We ran GGA-PBEsol on MgO3Zn2 in P3m1 and found that its cell volume per atom is 11.8 Å³/atom.